Computed values

pristine C54-TiSi2(001), tricarbonyl(trimethylenemethane)ruthenium adsorbed on a full inhibitor layer of 3-hexyne (bound by hexyne → C6H9* + H*; 2.6 per nm²), lateral cell area: 1.57 nm²
functional: r2SCAN+rVV10
remark: the slab has a lower form
shortest distance from the molecule's C to an inhibitor's H: 2.58 Å
height of the precursor's Ru above the undisturbed layer's top heavy atom: 2.4 Å
net Bader charge of the adsorbed molecule: -0.02 e

clean (111) surface of copper, tricarbonyl(2,3-dimethylbutadiene)ruthenium adsorbed on a full inhibitor layer of pyridine (bound by pyridine → C5H4N* + ½ H2; 4.7 per nm²), lateral cell area: 1.48 nm²
functional: r2SCAN+rVV10
shortest distance from the molecule's C to an inhibitor's H: 2.68 Å
height of the precursor's Ru above the undisturbed layer's top heavy atom: 3.8 Å
net Bader charge of the adsorbed molecule: -0.01 e

a-SiO2 with a surface OH coverage of 4.1 per nm², bis(ethylcyclopentadienyl)ruthenium adsorbed on a full inhibitor layer of (diethylamino)trimethylsilane (bound by SiMe3(NEt2) + H* → SiC3H9* + C4H11N; 2.8 per nm²), less one molecule per cell,, lateral cell area: 1.45 nm²
functional: r2SCAN+rVV10
remark: one patch of a glass that a learned potential made; the slab has a lower form
shortest distance from the molecule's C to an inhibitor's H: 2.55 Å
height of the precursor's Ru above the undisturbed layer's top heavy atom: 1.2 Å
net Bader charge of the adsorbed molecule: 0.01 e

clean (0001) surface of ruthenium, bis(cyclopentadienyl)ruthenium adsorbed on a full inhibitor layer of acetic acid (bound by AcOH → C2H3O2* + ½ H2; 7.6 per nm²), less one molecule per cell,, lateral cell area: 1.57 nm²
functional: r2SCAN+rVV10
shortest distance from the molecule's C to an inhibitor's H: 2.56 Å
height of the precursor's Ru above the undisturbed layer's top heavy atom: 3.2 Å
net Bader charge of the adsorbed molecule: 0.02 e

clean (110) surface of tungsten, Mo(CO)6 adsorbed on a full inhibitor layer of butyltrihydroxysilane (bound by Si(nBu)(OH)3 → SiC4H11O3* + ½ H2; 5.4 per nm²), lateral cell area: 1.48 nm²
functional: r2SCAN+rVV10
shortest distance from the molecule's C to an inhibitor's H: 2.73 Å
height of the precursor's Mo above the undisturbed layer's top heavy atom: 2.5 Å
net Bader charge of the adsorbed molecule: -0.10 e

amorphous Si3N4 surface with 4.3 NH2 nm⁻² and 4.3 NH nm⁻², bis(ethylcyclopentadienyl)ruthenium adsorbed on a full inhibitor layer of methanesulfonic acid (bound by MeSO3H + NH2* → CH3SO3* + NH3; 3.4 per nm²), lateral cell area: 1.16 nm²
functional: r2SCAN+rVV10
remark: one patch of a glass that a learned potential made; the slab has a lower form
shortest distance from the molecule's C to an inhibitor's H: 2.50 Å
height of the precursor's Ru above the undisturbed layer's top heavy atom: 2.4 Å
net Bader charge of the adsorbed molecule: 0.02 e

a-Ta2O5 with a surface OH coverage of 4.7 per nm², bis(ethylcyclopentadienyl)ruthenium adsorbed on a full inhibitor layer of acetylacetone (enol) (bound by Hacac + OH* → C5H7O2* + H2O; 3.1 per nm²), lateral cell area: 1.27 nm²
functional: r2SCAN+rVV10
remark: crowded by its periodic images; one patch of a glass that a learned potential made; the slab has a lower form
shortest distance from the molecule's C to an inhibitor's H: 2.57 Å
height of the precursor's Ru above the undisturbed layer's top heavy atom: 0.5 Å
net Bader charge of the adsorbed molecule: 0.00 e

bare TiN(100), bis(ethylbenzene)molybdenum adsorbed on a full inhibitor layer of pyridine (bound by pyridine → C5H4N* + ½ H2; 4.5 per nm²), 1.78 nm² cell
functional: r2SCAN+rVV10
remark: its electronic state is in doubt
shortest distance from the molecule's C to an inhibitor's H: 2.64 Å
height of the precursor's Mo above the undisturbed layer's top heavy atom: 3.7 Å
net Bader charge of the adsorbed molecule: 0.01 e